{"compound": "Heusler Ni2HfAl", "space_group": "Fm-3m", "system": "compare: structure", "method": "BEEF-vdW against the same structure relaxed again", "ΔE(BEEF-vdW) vs. the trial's reported lower-lying structure [meV per atom]": -7}